Simulation summary

At the LDA level, hexagonal LiO (-0.8% biaxial strain in the (0001) plane) shows a strain energy of 0.769 meV/atom and a mean in-plane normal stress in the tension-positive convention of -1.995 GPa.
At the mBEEF level, zinc-blende ZnO (-2.4% uniaxial strain along [001]) (remark: doubtful: the cell isn't fully relaxed) shows a strain energy of 0.146 meV/atom and a σ_uniaxial (tensile > 0) of -2.587 GPa.